First-principles data

HSE06 hybrid DFT run on Cu2HgGeSSe3 (010) (Cm), film thickness 4.0 Å finished: theoretical E_g^dir = 2.148 eV
HSE06+D3(BJ) run on Hf2Sn3S9Se (Cm), freestanding sheet, 1-layer-thick film finished: theoretical E_g^dir = 2.224 eV